Q: What does DFT (PBEsol) give for NiSc (space group Pm3̄m, cubic) (biaxially strained by -1.5% in the (001) plane)?
A: The lowest Γ-point phonon frequency excluding acoustic modes (imaginary reported as negative) is 204.6 cm-1.

Task: estimate the DFT (PBE) result for Cd₂S₃Zn (space group Imm2, orthorhombic) (P = 1.5 GPa).
Answer: lowest Γ-point phonon frequency excluding acoustic modes (imaginary reported as negative) 49.94 cm-1

Q: What does DFT (PBEsol) give for CZn₂ (space group Fm3̄m, cubic)?
A: The lowest Γ-point phonon frequency excluding acoustic modes (imaginary reported as negative) is 209.9 cm-1.

Q: What does DFT (PBE) give for cubic gallium(III) arsenide (strained +4.5% in shear between [110] and [001])?
A: The lowest Γ-point phonon frequency excluding acoustic modes (imaginary reported as negative) is 244.8 cm-1.

Task: estimate the PET-MAD-S 1.6 (machine-learned potential) result for Pb2LaPS6 (space group C2/m).
Answer: lowest Γ-point phonon frequency excluding acoustic modes (imaginary reported as negative) 14.01 cm-1

Task: estimate the PET-OMAD-S+D3(BJ) (machine-learned potential) result for InPS₄ (space group I4̄, tetragonal).
Answer: lowest Γ-point phonon frequency excluding acoustic modes (imaginary reported as negative) 85.28 cm-1

Q: What does DFT (PBEsol) give for Al₂As₃Ga (space group P3m1, trigonal) (uniaxial strain ε = -0.8% along [11̄00])?
A: The lowest Γ-point phonon frequency excluding acoustic modes (imaginary reported as negative) is 59.90 cm-1.

Task: estimate the SevenNet-0 (machine-learned potential) result for InSc3Al2N6 (space group P3m1).
Answer: lowest Γ-point phonon frequency excluding acoustic modes (imaginary reported as negative) 63.29 cm-1

Task: estimate the SevenNet-0 (machine-learned potential) result for LuF₃ (lutetium trifluoride) (space group P3̄m1, trigonal).
Answer: lowest Γ-point phonon frequency excluding acoustic modes (imaginary reported as negative) 138.0 cm-1

Task: estimate the PET-OMAD-S+D3(BJ) (machine-learned potential) result for AgCl₄In (space group C2/m, monoclinic).
Answer: lowest Γ-point phonon frequency excluding acoustic modes (imaginary reported as negative) 36.80 cm-1

Task: estimate the DFT (r2SCAN) result for Al₂LiRh (space group Fm3̄m, cubic) (biaxially strained by +2% in the (001) plane).
Answer: lowest Γ-point phonon frequency excluding acoustic modes (imaginary reported as negative) 199.1 cm-1

Task: estimate the PBE+D3(BJ) result for 1T-hafnium(IV) selenide (space group P3̄m1, trigonal).
Answer: lowest Γ-point phonon frequency excluding acoustic modes (imaginary reported as negative) 97.86 cm-1

Task: estimate the rVV10 result for Fe₂SSe (space group P4mm, tetragonal) (remark: doubtful).
Answer: lowest Γ-point phonon frequency excluding acoustic modes (imaginary reported as negative) 178.7 cm-1

Task: estimate the MS2 result for 2H-gallium(III) phosphide.
Answer: lowest Γ-point phonon frequency excluding acoustic modes (imaginary reported as negative) 76.12 cm-1

Q: What does r2SCAN+rVV10 give for As₂HgO₆ (space group P3̄1m, trigonal)?
A: The lowest Γ-point phonon frequency excluding acoustic modes (imaginary reported as negative) is 104.4 cm-1.

Q: What does DFT (PBE) give for MgO₄Zn₃ (space group I4̄2m, tetragonal) ((001) biaxial strain, ε_∥ = +1.5%, ε_⊥ = 0)?
A: The lowest Γ-point phonon frequency excluding acoustic modes (imaginary reported as negative) is 138.7 cm-1.

Task: estimate the PET-MAD-S 1.6 (machine-learned potential) result for WZ indium(III) phosphide (P = 1 GPa).
Answer: lowest Γ-point phonon frequency excluding acoustic modes (imaginary reported as negative) 52.39 cm-1

Q: What does PET-OMat-S (machine-learned potential) give for AgCo₅Ni₄ (space group P3m1, trigonal)?
A: The lowest Γ-point phonon frequency excluding acoustic modes (imaginary reported as negative) is 38.52 cm-1.

Q: What does DFT (PBE) give for WMoN2 (space group P-6m2) (+1% biaxial strain in the (0001) plane)?
A: The lowest Γ-point phonon frequency excluding acoustic modes (imaginary reported as negative) is 102.3 cm-1.

Task: estimate the DFT (PBE) result for Ce3Sn (space group Pm-3m) (on the lattice of La3Sn).
Answer: lowest Γ-point phonon frequency excluding acoustic modes (imaginary reported as negative) 80.71 cm-1

Q: What does PET-OMAD-S+D3(BJ) (machine-learned potential) give for Al4SeS3 (space group P3m1)?
A: The lowest Γ-point phonon frequency excluding acoustic modes (imaginary reported as negative) is -46.45 cm-1.

Task: estimate the vdW-DF-cx result for ZnSiN2 (space group P3m1) (+1.5% biaxial strain in the (0001) plane, other dimensions held).
Answer: lowest Γ-point phonon frequency excluding acoustic modes (imaginary reported as negative) 161.9 cm-1

Q: What does DFT (r2SCAN) give for Ni₃O₆S (space group R3, rhombohedral) (cell parameters taken from Ni₃SeO₆)?
A: The lowest Γ-point phonon frequency excluding acoustic modes (imaginary reported as negative) is 126.4 cm-1.

Q: What does DFT (PBEsol) give for Al₂AsP (space group R3m, rhombohedral) (P = 6 GPa)?
A: The lowest Γ-point phonon frequency excluding acoustic modes (imaginary reported as negative) is 72.97 cm-1.

Task: estimate the DFT (PBE) result for β-trilithium antimonide.
Answer: lowest Γ-point phonon frequency excluding acoustic modes (imaginary reported as negative) 166.0 cm-1

Q: What does DFT (PBE) give for CdCl₆Pt (space group R3̄, rhombohedral)?
A: The lowest Γ-point phonon frequency excluding acoustic modes (imaginary reported as negative) is 68.09 cm-1.

Task: estimate the DFT (PBE) result for LaCa (space group P4/mmm).
Answer: lowest Γ-point phonon frequency excluding acoustic modes (imaginary reported as negative) 104.3 cm-1

Q: What does PET-OMat-S (machine-learned potential) give for HfSi₄TiZr₂ (space group Pmm2, orthorhombic)?
A: The lowest Γ-point phonon frequency excluding acoustic modes (imaginary reported as negative) is -82.90 cm-1.

Q: What does DFT (PBE) give for Ge₂N₃Na (space group Cmc2₁, orthorhombic) (uniaxial strain ε = -1.5% along [010])?
A: The lowest Γ-point phonon frequency excluding acoustic modes (imaginary reported as negative) is 145.7 cm-1, the average high-frequency dielectric constant is 5.151 and the mean long-wavelength refractive index is 2.270.

Task: estimate the PET-MAD-S 1.6 (machine-learned potential) result for HfN₃Zr₂ (space group I4/mmm, tetragonal).
Answer: lowest Γ-point phonon frequency excluding acoustic modes (imaginary reported as negative) 116.9 cm-1

Q: What does DFT (LDA) give for Cd₄SeTe₃ (space group P4̄3m, cubic)?
A: The lowest Γ-point phonon frequency excluding acoustic modes (imaginary reported as negative) is 36.48 cm-1.

Task: estimate the GFN1-xTB (tight binding) result for Cu5FBr4 (space group I4/mmm).
Answer: lowest Γ-point phonon frequency excluding acoustic modes (imaginary reported as negative) -31.24 cm-1